{"compound": "clean Ge(100)-p(2×2) surface with asymmetric dimers", "system": "C atom (bonded to 3 H and N; one of 6 alike) of intact adsorbed SiH(NMe2)3, coverage 0.78 per nm²", "method": "PBEsol ΔSCF on r2SCAN+rVV10 geometries", "remark": "not checked against measurements", "C 1s core-level shift relative to C bonded to 3 H and N in gas-phase SiH(NMe2)3 [eV]": 0.89}
{"compound": "an O vacancy near the interface of amorphous Y2O3 on amorphous SiO2", "system": "1.3 Å into the amorphous Y2O3 from interface 1, total charge 0, reaction: among the atoms of the O vacancy + H2, a step that breaks Y-O, Y-H, Y-O and Y-H and forms Y-H, Y-O, Y-H and Y-H", "method": "r2SCAN+rVV10", "remark": "one path at one site in one model; a more direct path may be much lower; an end point may not be fully relaxed; more than one step, with one saddle converged; the path dips below its end; not checked against measurements", "energy of the transition state relative to the final state [eV]": 1.29}
{"compound": "amorphous InGaZnO4 with an amorphous SiO2 overlayer (model #2)", "system": "In atom (bonded to 5 O at 2.09 to 2.36 Å and 1 H at 2.12 Å; bonded to the added H; 0.4 Å into the amorphous InGaZnO4 from the interface) at an O vacancy with added H (charge +1; 1.0 Å into the amorphous InGaZnO4 from the interface) in a stack", "method": "r2SCAN ΔSCF on HSE06 geometries", "remark": "atoms' shifts narrowly missed their lab check; one small model of the interface; includes a wider rearrangement of the stack", "In 3d binding energy shift relative to the average inside the defect-free amorphous InGaZnO4 [eV]": 0.97}
{"compound": "zinc-blende CdS", "space_group": "F-43m", "system": "sulfur-site iodine (IS)", "method": "HSE06 + a hydrogenic model with r2SCAN's band mass", "remark": "this method missed its lab check", "(1+/0) thermodynamic transition level above the valence band edge [eV]": 2.08, "(1+/0) thermodynamic transition level below the conduction band edge [eV]": 0.03, "experiment": "CdS (P63mc): defect level below the conduction band 0.03 eV (for I, donor, on S site), defect level below the conduction band 0.03 eV (for I, donor, S site)"}
{"compound": "zero-bias MIM junction of FE ZrO2(001) (Pca2_1) with W(110) on both sides", "system": "8 cation planes thick, bcc W strained to fit the film, abrupt single-domain model, polarization counted from cubic fluorite, with 1/2 O added for each outermost cation at its top interface, polarized away from the top interface, at the interface that the polarization points toward", "method": "r2SCAN+rVV10", "remark": "not checked against measurements", "interface distance d from the film's terminal cations to the electrode's first atomic layer [Å]": 2.56, "intralayer buckling of the electrode's 1st layer [Å]": 0.35, "areal Bader charge density of the nearer half of the electrode [e/nm²]": 0.05, "Bader atomic charge averaged over the film's outermost O atoms [e]": -1.26, "maximum protrusion of film oxygen beyond the film's outermost cations [Å]": 0.92}
{"compound": "hydroxylated α-Al2O3(0001), with 15.3 bridging OH per nm²", "system": "reaction O-H* + LaCp3 → O-La(C5H5)2* + CpH (first ligand exchange), 1.37 nm² cell", "method": "transition-state theory on rev-vdW-DF2//r2SCAN+rVV10", "remark": "r2SCAN+rVV10 missed its lab check on barriers", "log10 k for the surface reaction of the adsorbed reactant (k in s⁻¹, 100 °C)": -3.2, "log10 k for the surface reaction of the adsorbed reactant (k in s⁻¹, 200 °C)": 0.3, "log10 k for the surface reaction of the adsorbed reactant (k in s⁻¹, 300 °C)": 2.5, "log10 k for the surface reaction of the adsorbed reactant (k in s⁻¹, 400 °C)": 4.1}
{"compound": "O_i near the a-Al2O3/a-SiO2 interface", "system": "2.7 Å into the amorphous Al2O3 from interface 1, bonded to 1 Al + 1 Si at charge 0, bonded to 3 Al at charge -2", "method": "TASK", "remark": "one site in one model; one charge is only metastable; includes a wider rearrangement of the stack; not converged with the cell's size; its depth differs with its charge; the same calculation in HSE06 missed its lab check", "(-1/-2) charge transition level above the VBM of amorphous Al2O3 [eV]": -0.35}
{"compound": "amorphous In-Ga-Zn oxide (In:Ga:Zn = 5:1:6)", "system": "Zn atom (bonded to 4 O; 3.23 Å from the defect) at an O vacancy (charge 0; the missing O was bonded to 3 In and 1 Zn; nearest metals Zn at 1.6 Å, In at 2.1 Å, In at 2.3 Å, In at 2.8 Å and In at 2.9 Å)", "method": "r2SCAN", "remark": "such values missed their lab check; a learned potential made the glass; the sign means little, as η is near 1", "⁶⁷Zn quadrupole coupling constant (C_Q) [MHz]": 17.2, "electric field gradient asymmetry parameter": 0.92}
{"compound": "(101) surface of α-cristobalite SiO2 with 4.9 Q³ silanols per nm²", "system": "reaction O-SiH2(NEt2)* + H2 → O-SiH3* + HNEt2 (co-reactant's ligand exchange; following O-H* + SiH2(NEt2)2 → O-SiH2(NEt2)* + HNEt2; the grafted Si is bonded to one O of the surface), 1.63 nm² cell", "method": "HSE06-D3(BJ)//r2SCAN+rVV10 with a CCSD(T) cluster correction", "remark": "r2SCAN+rVV10 missed its lab check on barriers; a lower path may exist", "energy barrier relative to the adsorbed reactants [eV]": 2.07, "E(TS) − E(separated reactants) [eV]": 2.02, "reverse energy barrier from the product state before desorption [eV]": 1.63, "overall ΔE‡ including the desorption step (greatest rise from any state to any that follows it) [eV]": 2.07}
{"compound": "non-crystalline In–Ga–Zn oxide with [In]:[Ga]:[Zn] = 10:1:1", "system": "O atom (bonded to 2 In and 2 Ga; to 2 Ga and 1 Zn without the defect; 2.22 Å from the defect) at an O vacancy with one H 3.3 Å away (charge -1; as H on metal; the missing O was bonded to 2 Ga and 1 Zn; the metals nearest to the vacant site are Ga at 1.6 Å, In at 2.0 Å, Ga at 2.2 Å, Zn at 3.3 Å and In at 3.7 Å)", "method": "HSE06 on r2SCAN geometries", "remark": "such values missed their lab check; a learned potential made the glass; it may ionize in a larger cell; metals trap two of the electrons, and in HSE06 such forms are almost never as stable as charge +1; includes a lasting rearrangement of the glass", "C_Q(¹⁷O) [MHz]": 4.13}
{"compound": "the reaction SiH3N(CH3)2* → N(CH3)2* + SiH3* on Si-terminated C54-TiSi2(111) precovered with 3.9 (Cp) per nm²", "system": "1.82 nm² cell", "method": "rev-vdW-DF2", "remark": "this method missed its lab check on clean surfaces' barriers; the layer has a lower arrangement that the search missed; the surface itself rearranges; the layer rearranges into a higher form than its reference, and a lower one may exist; getting through the layer probably has a higher barrier", "transition-state energy referenced to the vapour-phase reactant [eV]": 0.69}
{"compound": "substitutional Al on the Mo site next to S vacancy in freestanding 2H-MoS2 monolayer", "method": "r2SCAN+rVV10", "remark": "a lower bound, as the guest's own compounds aren't counted; not checked against measurements", "E^f(q = 0) at the Mo-rich limit, Al chemical potential set by bulk fcc Al [eV]": 3.31, "E^f(q = 0) at the S-rich limit, Al chemical potential set by bulk fcc Al [eV]": 1.92}
{"compound": "RuAl", "space_group": "Pm-3m", "system": "randomly distributed Al vacancies, 2.8 per 100 lattice sites, or 6% of the Al sites, begun with parallel moments", "method": "PBEsol", "remark": "relaxed without spin", "r.m.s. atomic displacement √⟨u²⟩ relative to the lattice sites [Å]": 0.08, "largest principal strain against the equal-volume perfect lattice in any cell, good to 2 points [%]": 0.1}
{"compound": "rutile SnO2", "space_group": "P42/mnm", "system": "Al on Sn's site, neutral, 1 unpaired electron, 1e20 defects/cm³, averaged over directions", "method": "PBEsol (partly with r2SCAN force constants) + T-matrix and Boltzmann transport", "remark": "the same calculation in r2SCAN missed its lab check; leaves out scattering by the defect's spin or reorientation; sensitive to a small gap between the defect's levels", "lattice contribution to the thermal conductivity at 200 K [W m⁻¹ K⁻¹]": 38.8, "lattice contribution to the thermal conductivity at 400 K [W m⁻¹ K⁻¹]": 20.7, "lattice contribution to the thermal conductivity at 600 K [W m⁻¹ K⁻¹]": 14.2}
{"compound": "layered hexagonal (held flat) ZnO with La on 4.17% of the cation sites and compensating vacancies on 2.08% of the cation sites", "system": "stress-free, one quasi-random Zn45La2O48 cell", "method": "r2SCAN", "remark": "the same calculation in HSE06 missed its lab check", "calculated band-gap energy (counting any defect levels) [eV]": 1.5}
{"compound": "bare Al(111)", "system": "reaction ZnEt2 → ZnEt* + Et* (dissociative adsorption), 1.10 nm² cell", "method": "r2SCAN+rVV10", "remark": "not checked against measurements", "adsorption energy prior to reaction, negative for binding [eV]": -0.76, "E(product) − E(separated reactants) [eV]": -1.15}